[dielectric-dependent PBE0] amorphous Si0.8Hf0.2O2 on 4H-SiC (remark: a learned potential made the glass): calculated insulator bandgap E_g = 8.96 eV
[dielectric-dependent PBE0] amorphous Si0.8Y0.2O1.9 on GaN (remark: a learned potential made the glass): calculated insulator bandgap E_g = 8.54 eV
[dielectric-dependent PBE0] GaN covered by Sc0.7Si0.3O1.65 (remark: a learned potential made the glass): calculated insulator bandgap E_g = 6.84 eV
[dielectric-dependent PBE0] GaN covered by Al0.6Mg0.4O1.3 (remark: a learned potential made the glass): calculated insulator bandgap E_g = 6.85 eV
[dielectric-dependent PBE0] GaN covered by Ti0.9Ga0.1O1.95 (remark: a learned potential made the glass): calculated insulator bandgap E_g = 4.77 eV
[dielectric-dependent PBE0] 4H-SiC covered by Al0.9Nb0.1O1.6 (remark: a learned potential made the glass): calculated insulator bandgap E_g = 6.92 eV
[dielectric-dependent PBE0] amorphous B0.7Y0.3O1.5 on 4H-SiC (remark: a learned potential made the glass): calculated insulator bandgap E_g = 8.10 eV
[dielectric-dependent PBE0] amorphous Si0.8Lu0.2O1.9 on GaN (remark: a learned potential made the glass): calculated insulator bandgap E_g = 8.37 eV
[dielectric-dependent PBE0] GaN covered by Al0.8Si0.2O0.64N0.64 (remark: a learned potential made the glass): calculated insulator bandgap E_g = 5.11 eV
[dielectric-dependent PBE0] amorphous CaO on GaN (remark: a learned potential made the glass): calculated insulator bandgap E_g = 4.77 eV
[dielectric-dependent PBE0] GaN covered by Al0.8Sc0.2O1.29N0.14 (remark: a learned potential made the glass): calculated insulator bandgap E_g = 6.03 eV
[dielectric-dependent PBE0] GaN covered by Zr0.9Ge0.1O2 (remark: a learned potential made the glass): calculated insulator bandgap E_g = 5.48 eV
[dielectric-dependent PBE0] amorphous P0.7Mg0.3O2.05 on GaN (remark: a learned potential made the glass): calculated insulator bandgap E_g = 9.38 eV
[dielectric-dependent PBE0] 4H-SiC covered by Hf0.9Zr0.1O2 (remark: a learned potential made the glass): calculated insulator bandgap E_g = 6.12 eV
[dielectric-dependent PBE0] 4H-SiC covered by Ga0.7Si0.3O1.65 (remark: a learned potential made the glass): calculated insulator bandgap E_g = 6.03 eV
[dielectric-dependent PBE0] GaN covered by PrYO3 (remark: a learned potential made the glass; 4f levels left out): calculated insulator bandgap E_g = 5.38 eV
[dielectric-dependent PBE0] 4H-SiC covered by Hf2Tm2O7 (remark: a learned potential made the glass; 4f levels left out): calculated insulator bandgap E_g = 6.10 eV
[dielectric-dependent PBE0] GaN covered by Al0.9Pr0.1O0.91N0.39 (remark: a learned potential made the glass; 4f levels left out): calculated insulator bandgap E_g = 5.08 eV
[dielectric-dependent PBE0] amorphous Si1O1.22N0.52 on GaN (remark: a learned potential made the glass): calculated insulator bandgap E_g = 6.58 eV
[dielectric-dependent PBE0] GaN covered by Al0.9Ca0.1O1.45 (remark: a learned potential made the glass): calculated insulator bandgap E_g = 7.08 eV
[dielectric-dependent PBE0] GaN covered by Al0.5Ge0.5O1.5N0.17 (remark: a learned potential made the glass): calculated insulator bandgap E_g = 6.01 eV
[dielectric-dependent PBE0] 4H-SiC covered by Al0.6Si0.4O1.03N0.44 (remark: a learned potential made the glass): calculated insulator bandgap E_g = 6.30 eV
[dielectric-dependent PBE0] 4H-SiC covered by Hf2La2O7 (remark: a learned potential made the glass): calculated insulator bandgap E_g = 5.76 eV
[dielectric-dependent PBE0] 4H-SiC covered by Sc0.8Zr0.2O1.6 (remark: a learned potential made the glass): calculated insulator bandgap E_g = 5.75 eV